{"compound": "thallium magnesium zinc hydride (Tl2MgZnH6)", "space_group": "Fm-3m, cubic", "method": "mBJ", "hole effective mass mh* harmonically averaged over directions [m0]": 0.519}
{"compound": "Ge3 N4", "space_group": "I-43d, cubic", "system": "-1.5% biaxial strain in the (111) plane", "method": "PBE", "remark": "doubtful", "hole effective mass mh* harmonically averaged over directions [m0]": 1.473}
{"compound": "yttrium indium gallium oxide (Y2InGaO6)", "space_group": "P-6m2, hexagonal", "system": "on the lattice of Sc2InGaO6", "method": "PBEsol", "hole effective mass mh* harmonically averaged over directions [m0]": 1.224}
{"compound": "Y3TaO7", "space_group": "C2221", "system": "-1.5% biaxial strain in the (001) plane", "method": "PBEsol", "hole effective mass mh* harmonically averaged over directions [m0]": 1.808, "energy difference ΔE with respect to the unstrained lattice [meV atom⁻¹]": 4.495, "avg. in-plane stress (+ = tension) [GPa]": -3.389}
{"compound": "cadmium zinc selenide (CdZn2Se3)", "space_group": "P3m1, trigonal", "method": "LDA", "hole effective mass mh* harmonically averaged over directions [m0]": 0.202}
{"compound": "barium zirconium titanium oxide (Ba2ZrTiO6)", "space_group": "P4/mmm, tetragonal", "method": "PBEsol", "remark": "doubtful", "hole effective mass mh* harmonically averaged over directions [m0]": 1.259}
{"compound": "Hf1 S1 Se1", "system": "isolated sheet", "method": "r2SCAN", "hole effective mass mh* harmonically averaged over directions [m0]": 0.217}
{"compound": "strontium gallium arsenide (SrGa2As2)", "space_group": "P21/c, monoclinic", "system": "-3% biaxial strain in the (001) plane", "method": "PBE", "remark": "doubtful: the k-points may have missed a band edge, or a crossing of bands", "hole effective mass mh* harmonically averaged over directions [m0]": 0.728}
{"compound": "Ga8SnGeO16", "space_group": "P-1", "system": "-3% biaxial strain in the (010) plane, other dimensions held", "method": "PBEsol", "remark": "doubtful", "hole effective mass mh* harmonically averaged over directions [m0]": 2.905}
{"compound": "strontium hafnium lead oxide (Sr2HfPbO6)", "space_group": "Fm-3m, cubic", "method": "LDA", "remark": "doubtful", "hole effective mass mh* harmonically averaged over directions [m0]": 1.182}
{"compound": "Mo1 S1 Se3 W1", "space_group": "P3m1, trigonal", "system": "+3% shear strain between [1-100] and [11-20]", "method": "PBE", "hole effective mass mh* harmonically averaged over directions [m0]": 0.915}
{"compound": "Al2ScInN4", "space_group": "R3m", "method": "LDA (VWN)", "hole effective mass mh* harmonically averaged over directions [m0]": 0.700}